alpha-Al2O3 in R-3c, Cl on O's site next to interstitial O, charge +1
functional: DFT-r2SCAN
remark: such values missed their lab check, which had only other elements
initial-state Al 2p core-level binding energy shift relative to the pristine crystal for an atom 1.4 Å from the defect center: 0.27 eV
initial-state Al 2p core-level binding energy shift relative to the pristine crystal for an atom 2.2 Å from the defect center: 0.42 eV
initial-state chemical shift of the aluminum 2p binding energy, referenced to the perfect host, for the atom with the 3rd highest value among 3 distinct kinds located 3.0 Å from the centre of the defect: 0.42 eV
aluminum 2p initial-state chemical shift in binding energy, referenced to the perfect lattice, for the atom with the 2nd highest value among 3 distinct kinds lying 3.0 Å from the centre of the defect: 0.60 eV
initial-state Al 2p core-level binding-energy shift relative to the perfect crystal (single atom 3.0 Å from the defect center, highest value among 3 inequivalent sites at that distance): 0.82 eV
initial-state Al 2p core-level binding energy shift relative to the pristine crystal for an atom 3.1 Å from the defect center: 0.72 eV

wurtzite AlN in #186, silicon-vacancy pair (Si_Al–Vac_Al), charge state -2
functional: DFT-r2SCAN
remark: such values missed their lab check, which had only other elements
Al 2p BE shift vs. defect-free bulk in the initial-state approximation (single atom 4.1 Å from the defect centre, higher-valued of 2 environments at this distance): -0.45 eV
initial-state Al 2p core-level binding energy shift relative to the pristine crystal for an atom 4.6 Å from the defect center: -1.36 eV